Calculated properties

We ran HSE06 on O-deficient site (V_O) with added N close to the a-HfO<sub>2</sub>/a-In<sub>2</sub>O<sub>3</sub> interface (within non-crystalline HfO<sub>2</sub>, 0.0 Å from interface no. 1) (remark: one site in one model; the defect moves or rebonds away from this site; includes a wider rearrangement of the stack; its depth differs with its charge; this method missed its lab check) and found that its (+5/+4) charge transition level above the a-In<sub>2</sub>O<sub>3</sub> VBM is 1.25 eV.